First-principles data

YScGaN3 (space group P3m1), -2.25% biaxial strain in the (0001) plane by DFT-PBE -> calculated smallest direct gap 1.659 eV
tetragonal Ga2PSb (space group No. 115) by PBE0 -> calculated smallest direct gap 1.452 eV